Computed values

single adatom of Ru on W(110) with one quarter of its top-layer sites taken by Ni
functional: r2SCAN+rVV10
remark: not checked against measurements; the added element's arrangement is assumed
hopping barrier along the easiest diffusion direction: 0.924 eV
Ea for exchange with a surface atom: 1.316 eV

single Sr atom on a freestanding h-BN monolayer with a tetravacancy made by removing one nitrogen atom and its three nearest neighbours
functional: HSE06+rVV10 on r2SCAN+rVV10 geometries
remark: the same calculation in r2SCAN+rVV10 missed its lab check
binding energy at the most stable site, relative to the free atom (positive = bound): 8.51 eV
saddle-point energy for passing through, measured from the free-atom limit: -8.40 eV
energy relative to an adatom on the pristine sheet at its deepest site: -8.27 eV
transition-state energy for passing through the sheet, relative to an adatom on the pristine sheet: -8.16 eV